| Compound | Case | Method | Remark | NQCC C_Q for ¹⁷O [MHz] |
|---|---|---|---|---|
| a-InGaZnO$_{4}$ model prepared by cooling at 3 K/ps | O atom (bonded to 2 In, 1 Ga and 1 Zn; to 2 In and 1 Zn without the defect; 2.82 Å from the defect) at an O vacancy holding two H (charge +2; as one H on metal and a hydroxyl; the missing O was bonded to 3 In and 1 Zn; nearest metals In at 2.1 Å, In at 2.1 Å, In at 2.6 Å, Zn at 2.7 Å and Ga at 3.2 Å) | HSE06 on r2SCAN geometries | such values missed their lab check; a learned potential made the glass | -3.69 |